Computed values

Crystal; Symmetry; Case; Theory; Remark; Result
AlN; P63mc; ordered alloy with B on 1 of 8 Al sites, wurtzite structure, neutral Al7BN8 cell of symmetry P3m1, in shear on (10-10) along [-12-10], other stresses relaxed; DFT (r2SCAN); -; "ΔV/V0 at shear strain γ = 1.4% 0.0 %; ΔV/V0 at shear strain γ = 3.5% 0.0 %; ΔV/V0 at shear strain γ = 7% -0.1 %; ΔV/V0 at shear strain γ = 8.8% -0.1 %; ΔV/V0 at shear strain γ = 10.5% -0.2 %; ΔV/V0 at shear strain γ = 12.1% -0.2 %"
Si substituting for Ti at the metastable form of the coincidence interface of C54 TiSi2(001) with N-terminated wurtzite AlN(000-1); -; one antisite atom per 0.79 nm², matched at 4:9 surface cells, rotated by 0.1°, AlN strained by 2.5% and 1.9%, with a the shortest axis and c the longest; DFT-PBEsol; "the same calculation in r2SCAN missed its lab check; an idealized interface, with no sites tried inside the AlN; the clean interface may be only metastable; the conductor would break within itself first; includes a transfer of charge that parted faces wouldn't have"; negative of the Rice–Wang embrittling potency for an antisite atom on the AlN fracture surface -3.78 eV